Calculated properties

crystal; system; theory; shortest Al-P bond length between adsorbate and surface [Å]; largest Al-C bond length change upon adsorption [Å]
AlMe3 adsorbed on bare InP(110); coverage 0.68 per nm², intact; r2SCAN+rVV10; 2.50; 0.072